[PW91] NbWCr2N2 (P4/nmm): mean density of states in a window of roughly ±0.4 eV centred on E_F = 0.441 states/eV per atom
[vdW-DF-cx] Ge2SiSn3 (P3m1, #156), Bi_Sn (next to 3 Ge and 1 Sn), 1 in every 12 substituted: mean density of states in a window of roughly ±0.4 eV centred on E_F = 0.149 states/eV per atom
[r²SCAN] Ga2Sr (P6/mmm, #191), neutral V_Ga, simulation box of 24 atoms: mean density of states in a window of roughly ±0.4 eV centred on E_F = 0.402 states/eV per atom
[PW91] CGe2Pb2Sn (P3m1, #156), neutral V_Sn, simulation box of 24 atoms: mean density of states in a window of roughly ±0.4 eV centred on E_F = 0.366 states/eV per atom
[PBE] CSn (P3m1, #156), N_C (site 1 of 3), 1 in every 12 substituted: mean density of states in a window of roughly ±0.4 eV centred on E_F = 0.151 states/eV per atom
[optB88-vdW] B4ScTa (Pmmm, #47), neutral Sc_Ta, simulation box of 24 atoms: mean density of states in a window of roughly ±0.4 eV centred on E_F = 0.151 states/eV per atom
[PBE] Cu2PdRh3 (P-62m, #189): mean density of states in a window of roughly ±0.4 eV centred on E_F = 1.438 states/eV per atom, electron spin polarization in an energy window around E_F = -15.29 %, maximum atom-resolved spin moment = 0.431 μB, formation energy referenced to the P-6m2 phases of RhCu and RhPd = -8.341 meV/atom
[PBE] GaMg6Sb (Pmm2, #25), Bi_Sb, 1 in every 4 substituted: mean density of states in a window of roughly ±0.4 eV centred on E_F = 0.423 states/eV per atom
[r²SCAN+rVV10] Ge2SiSn (Pm, #6), Co_Si (site 1 of 3), 1 in every 6 substituted: mean density of states in a window of roughly ±0.4 eV centred on E_F = 0.220 states/eV per atom
[r²SCAN] BiO3Ru (R3c, #161), Hf_Bi, 1 in every 6 substituted (remark: doubtful): mean density of states in a window of roughly ±0.4 eV centred on E_F = 0.546 states/eV per atom
[PBE] CaCd3 (Pm-3m), neutral Ca interstitial, 32-atom cell: mean density of states in a window of roughly ±0.4 eV centred on E_F = 0.498 states/eV per atom
[PBE] PtNi3Si4 (Pmc21), neutral Pt interstitial, 32-atom cell: mean density of states in a window of roughly ±0.4 eV centred on E_F = 0.293 states/eV per atom